First-principles data

formula & symmetry & system & theory & remark & result \\
\hline
LiZnPS4 & No. 82 & at 300 K & r²SCAN & - & phonon frequency below which 50% of the heat is carried 43 cm^-1; phonon frequency below which 90% of the heat is carried 72 cm^-1 \\
ZnMnTi2O6 & No. 146 & at 300 K & r2SCAN+U & - & κL along a 5.9 W/m·K; lattice contribution to the b-axis thermal conductivity 5.9 W/m·K; lattice part of the thermal conductivity along c 4.7 W/m·K \\
ScPdPt2 & No. 123 & - & PBEsol+SOC & - & electrical resistivity along the a axis at room temperature 19 μΩ·cm; c-axis resistivity at room temperature 20 μΩ·cm \\
CuAu-ordered Ga2AsP & - & p-type transport & r2SCAN+SOC & - & peak thermoelectric power factor per relaxation time at room temperature for a thermopower magnitude of 100 μV/K or more 8.4 ×10¹⁰ W/(m K² s); peak thermoelectric power factor per relaxation time at 600 K for a thermopower magnitude of 100 μV/K or more 35 ×10¹⁰ W/(m K² s) \\
BiNb3O9 & No. 11 & conduction electrons & HSE06+SOC & - & thermopower S with 1e+18 carriers/cm³ at 600 K -700 μV/K; thermopower S with 1e+19 carriers/cm³ at 600 K -502 μV/K; thermopower S with 1e+20 carriers/cm³ at 600 K -308 μV/K; thermopower S with 1e+21 carriers/cm³ at 600 K -129 μV/K \\
Pb5Zr3Ti2O15 & Cmm2 & - & r²SCAN & - & shortest Ti–O bond length 1.75 Å; shortest Zr–O bond length 1.97 Å; shortest Pb–O bond length 2.47 Å \\
Cu2GeO3 & Imm2 & - & HSE06+SOC & - & undoped Seebeck coefficient at 900 K in the density-of-states scattering model -717 μV/K \\
Ga3O3(AsO4) & No. 160 & - & r²SCAN & - & Ga-projected mean phonon frequency 239 cm^-1; As-projected mean phonon frequency 345 cm^-1; O-projected mean phonon frequency 484 cm^-1 \\
alpha-SnSe & Pnma & at 300 K & r2SCAN+rVV10 & - & phonon frequency below which 50% of the heat is carried 39 cm^-1; phonon frequency below which 90% of the heat is carried 129 cm^-1 \\
PbZrO3 & R-3 & - & r2SCAN+rVV10 & - & rms atomic displacement of lead per Cartesian direction at 298 K 0.101 Å; rms atomic displacement of zirconium per Cartesian direction at 298 K 0.094 Å; rms atomic displacement of oxygen per Cartesian direction at 298 K 0.114 Å \\
Au2O3 & No. 43 & at 300 K & r²SCAN & - & v_median of heat carriers along the axis of smallest κ 1.3 km/s; median lifetime of phonons carrying heat along the worst-conducting direction 70 ps \\
Ag3BiF8 & No. 3 & - & r²SCAN & has imaginary modes & most negative phonon frequency -149 cm^-1 \\
KC6O3NH2Cl2 & No. 2 & conduction electrons & HSE06+SOC & The electrons are so heavy that they may hop rather than move in bands, which the calculation assumes & thermopower S with 1e+18 carriers/cm³ at 900 K -772 μV/K; thermopower S with 1e+19 carriers/cm³ at 900 K -574 μV/K; thermopower S with 1e+20 carriers/cm³ at 900 K -375 μV/K; thermopower S with 1e+21 carriers/cm³ at 900 K -172 μV/K \\
olivine-type Ca2GeS4 & - & - & r2SCAN+rVV10 & - & rms vibrational amplitude of S in the a direction at 298 K 0.118 Å; √⟨u_b²⟩ of S at 298 K 0.116 Å; root mean square atomic displacement (S, ∥ c, 298 K) 0.104 Å \\
Mg2NiWO6 & R3 & - & r2SCAN+U & - & rms atomic displacement of magnesium per Cartesian direction at 298 K 0.075 Å; rms atomic displacement of nickel per Cartesian direction at 298 K 0.066 Å; rms atomic displacement of tungsten per Cartesian direction at 298 K 0.055 Å; rms atomic displacement of oxygen per Cartesian direction at 298 K 0.073 Å \\
LaMg2TaN4 & No. 31 & p-type transport & r2SCAN+SOC & - & thermopower S with 1e+18 carriers/cm³ at room temperature 638 μV/K; thermopower S with 1e+19 carriers/cm³ at room temperature 440 μV/K; thermopower S with 1e+20 carriers/cm³ at room temperature 247 μV/K; thermopower S with 1e+21 carriers/cm³ at room temperature 88 μV/K \\
triplite (Mn2(PO4)F) & - & - & r2SCAN+U & - & heat capacity per unit mass at constant volume and 298 K 0.645 kJ/(kg K) \\
CuAlTeSe & No. 24 & at 300 K & r²SCAN & - & lattice contribution to the thermal conductivity along a within one grain of size 100 nm 2.3 W/m·K; single-grain lattice thermal conductivity κl (b axis, 100 nm grain) 2.4 W/m·K; intragranular κ_lat along the c axis (grain size 100 nm) 2.1 W/m·K \\
zinc-blende AlAs & F-43m & holes & r2SCAN+SOC & - & thermopower S with 1e+18 carriers/cm³ at 600 K 616 μV/K; thermopower S with 1e+19 carriers/cm³ at 600 K 419 μV/K; thermopower S with 1e+20 carriers/cm³ at 600 K 234 μV/K; thermopower S with 1e+21 carriers/cm³ at 600 K 99 μV/K \\
Sc2Se3 & No. 71 & at 600 K & r²SCAN & - & lattice contribution to the thermal conductivity along a within one grain of size 100 nm 3.1 W/m·K; single-grain lattice thermal conductivity κl (b axis, 100 nm grain) 2.9 W/m·K; intragranular κ_lat along the c axis (grain size 100 nm) 1.4 W/m·K \\
AgPtIrO6 & No. 163 & - & r²SCAN & - & root mean square atomic displacement (Ag, ∥ c, 298 K) 0.097 Å; rms thermal displacement of Ag atoms normal to the c axis at 298 K 0.082 Å; root mean square atomic displacement (Pt, ∥ c, 298 K) 0.088 Å; rms thermal displacement of Pt atoms normal to the c axis at 298 K 0.065 Å; root mean square atomic displacement (Ir, ∥ c, 298 K) 0.089 Å; rms thermal displacement of Ir atoms normal to the c axis at 298 K 0.065 Å \\
Ba3AgUS6 & No. 167 & - & r2SCAN+rVV10 & - & root mean square atomic displacement (Ag, ∥ c, 298 K) 0.131 Å; rms thermal displacement of Ag atoms normal to the c axis at 298 K 0.468 Å; root mean square atomic displacement (Ba, ∥ c, 298 K) 0.121 Å; rms thermal displacement of Ba atoms normal to the c axis at 298 K 0.109 Å; root mean square atomic displacement (U, ∥ c, 298 K) 0.085 Å; rms thermal displacement of U atoms normal to the c axis at 298 K 0.088 Å \\
La2CuPdO6 & R-3 & - & r²SCAN & has imaginary modes; may be too low, without LO-TO splitting & largest phonon frequency in the Brillouin zone 581 cm^-1 \\
CsScGeS3 & No. 11 & at 300 K & r2SCAN+rVV10 & - & κL along a 1.1 W/m·K; lattice contribution to the b-axis thermal conductivity 3.0 W/m·K; lattice part of the thermal conductivity along c 1.1 W/m·K \\